DFT results

When Ca on Hf's site next to interstitial H in monoclinic HfO2 in P21/c (charge 0, spin 1/2, about C1 symmetry, nucleus: Hf with 7 O at 2.07 to 2.16 Å, 2.07 Å from the atom with the most spin) is calculated with r2SCAN on HSE06 geometries (remark: this charge is never the stable one; the isotropic part lacks core polarization), the isotropic ¹⁷⁷Hf hyperfine coupling a is -21.6 MHz and the axial ¹⁷⁷Hf hyperfine coupling b (A∥ = a + 2b) is 0.79 MHz.